* MoO3-II [P21/m]: MS-B86bl optical transition energy (median) 5.668 eV
* BaLi2S3SeSi [P1]: DFT-r2SCAN optical transition energy (median) 7.033 eV